Calculated properties

[HSE06] orthorhombic Pt₃Ni₇ (110) surface (Pmm2), 8.4 Å thick (remark: doubtful: the cells may be in different spin or electronic states, so their differences needn't come from the stated change): density of states within about 0.2 eV of the Fermi level = 0.202 states/eV per atom, spin polarisation near the Fermi level = -2.00 %, largest spin moment on one atom = 1.404 μB